* Mg2AlGaTe2Se3 (C2/m, #12): BEEF-vdW formation energy -0.7 eV atom⁻¹